Simulation summary

* WSeTe in P-3m1, C2/m order with 10% unlike pairs: PET-OMAD-S+D3(BJ) (machine-learned potential) energy relative to the C2/m order with 65% unlike pairs 17.86 meV/atom